DFT results

rSCAN run on alpha-gallium sesquioxide(0001) surface (R-3c), 6.8 Å slab finished: CBM depth below vacuum = 4.07 eV [observed: Ga2O3 (C2/m): electron affinity 4 eV]
LDA run on CuGaSSe(010) surface (Cc), 11.5 Å slab finished: CBM depth below vacuum = 4.34 eV
PBEsol run on ordered Ga0.4Al0.6P0.6As0.4(010) surface (Cm), 5.9 Å slab finished: CBM depth below vacuum = 5.14 eV
PBE run on As2S3, neutral S vacancy (site 2 of 2) in a sheet, 30-atom cell (remark: doubtful) finished: CBM depth below vacuum = 3.91 eV
PBEsol run on LaSi2TaO8(100) surface (I-4m2), 6.9 Å slab finished: CBM depth below vacuum = 4.07 eV
r²SCAN+D4 run on BiSbSe2Te (R3m), 2D form, 2 layers thick (remark: doubtful) finished: CBM depth below vacuum = 4.64 eV
PBE run on Sr2PbSn3O6, 2D form (remark: doubtful) finished: CBM depth below vacuum = 0.99 eV
PBE+D3(BJ) run on wurtzite BP (P63mc), (10-10) surface, 11.0 Å film finished: CBM depth below vacuum = 4.47 eV
rSCAN run on caesium chloride (CsCl), (001) slab, ca. 11 Å thick finished: CBM depth below vacuum = 0.86 eV
PBE run on ordered Zr0.5Ti0.5O2(100) surface (C2/m), 5.1 Å slab finished: CBM depth below vacuum = 3.62 eV
HSE06 run on BiSbSe3, 2D form finished: CBM depth below vacuum = 4.90 eV
HSE06 run on ordered AlTe0.5Se0.25S0.25, 2D form (remark: doubtful) finished: CBM depth below vacuum = 3.45 eV
rev-vdW-DF2 run on MoSSe (P3m1), 2D form, 2 layers thick finished: CBM depth below vacuum = 4.79 eV
r²SCAN+D3(BJ) run on plumbous oxide (PbO) (Pmn2_1), 2D form, 2 layers thick finished: CBM depth below vacuum = 2.40 eV
revPBE+D3(BJ) run on Sb2Se3, sheet finished: CBM depth below vacuum = 4.66 eV
HSE06@PBE run on ordered Na0.5K0.5Cl(11-20) surface (R-3m), 10.6 Å slab finished: CBM depth below vacuum = 1.42 eV
PBE+D3(BJ) run on Hf2ZrSe6 (P-31m), 2D form, 4 layers thick finished: CBM depth below vacuum = 5.16 eV
r2SCAN run on SnSb2S2Te2, neutral S-on-Te antisite defect (next to 3 Sb) in a sheet, biaxial strain ε∥ = -0.5%, cell size 28 atoms (remark: doubtful) finished: CBM depth below vacuum = 4.27 eV
revTPSS run on Sc2GaN3(010) surface (Immm), 8.9 Å slab finished: CBM depth below vacuum = 3.00 eV
r²SCAN+rVV10 run on GaAl2Sb3(11-20) surface (P3m1), 6.5 Å slab finished: CBM depth below vacuum = 4.91 eV
rev-vdW-DF2 run on plumbous iodide (PbI2) (Cmce), 2D form, 2 layers thick finished: CBM depth below vacuum = 4.04 eV
PBEsol run on MgHgZnTe3(100) surface (Imm2), 6.7 Å slab finished: CBM depth below vacuum = 3.88 eV
r²SCAN+D3(BJ) run on tin(II) oxide (SnO), 2D form finished: CBM depth below vacuum = 2.35 eV
PBE run on Ga3Al3As3Bi2Sb (Cm), (010) surface, 12.8 Å film finished: CBM depth below vacuum = 3.91 eV
PBEsol run on CuZn2As2O8(001) surface (P-1), 12.6 Å slab finished: CBM depth below vacuum = 6.42 eV
PBEsol run on InAlPBi(11-20) surface (R3m), 4.3 Å slab finished: CBM depth below vacuum = 3.59 eV
HSE06@PBE run on gallium monoselenide (GaSe) (P-6m2), 2D form, layer number N = 1 finished: CBM depth below vacuum = 3.44 eV [observed: GaSe (phase not stated): electron affinity 3.35 eV]
optB88-vdW run on boron nitride (BN) (Fmm2), 2D form, layer number N = 1 finished: CBM depth below vacuum = 1.39 eV [observed: BN (cubic, F-43m): electron affinity -0.3 eV]
PBE run on wurtzite CdTe (P63mc), (10-10) surface, 16.2 Å film finished: CBM depth below vacuum = 4.24 eV [observed: CdTe (zinc blende, F-43m): electron affinity 4.3 eV]
WC run on karrooite (magnesium dititanate) (Cmcm), (001) slab, 10.0 Å slab finished: CBM depth below vacuum = 3.71 eV
r2SCAN run on In2AlPAs2(010) surface (Imm2), 12.5 Å slab finished: CBM depth below vacuum = 3.78 eV
PBEsol run on ordered CdS0.6Se0.4(100) surface (I-4m2), 8.4 Å slab finished: CBM depth below vacuum = 4.35 eV